Simulation summary

We ran DD-r2SCAN on a N vacancy defect neighboring a substitutional Si impurity at the Al site in 2H-aluminium nitride (total spin moment of 1 μB in the -1 charge state and 0 μB in the -2 charge state, with a metastable structure in the -2 charge state) (remark: one charge is never the lowest (negative U)) and found that its transition level ε(−1/−2) measured from the VBM is 6.03 eV and its transition level ε(−1/−2) measured down from the CBM is 0.62 eV.